Calculated properties

Compound, Symmetry, Theory, Remark, Formation energy [eV/atom]
SnHf2GeO8, "Immm, #71", r²SCAN, doubtful: it includes the strain energy of another functional's geometry, -2.84
ZrSi3C2Ge2, "R3m, #160", r2SCAN+rVV10, doubtful: it includes the strain energy of another functional's geometry, 0.13